CaThBr₆ (Pmma) | r2SCAN+rVV10 | average Bader volume per Ca atom: 14.0 Å3 | average Bader volume per Th atom: 20.5 Å3 | average Bader volume per Br atom: 32.9 Å3